methylated amorphous SiO2 (a model of SiOCH), with 2.8 Si-CH3 and 1.4 OH per nm², reaction O-H* + RuCp2 → O-Ru(C5H5)* + CpH (RuCp2 = bis(cyclopentadienyl)ruthenium), 1.45 nm² cell, gas at 10 Pa by transition-state theory on HSE06-D3(BJ)//r2SCAN+rVV10 (remark: r2SCAN+rVV10 missed its lab check on sticking probabilities; a lower path may exist; one patch of a glass that a learned potential made; the slab may have a lower form) -> Arrhenius activation energy of the reaction from the adsorbed state (250 °C) 2.15 eV, log10 of the rate constant of the reaction from the adsorbed state in s⁻¹ (250 °C) -8.5, log10 of the reverse rate constant in s⁻¹ (250 °C) 6.9, log10 of the reaction probability per collision (250 °C) -19.2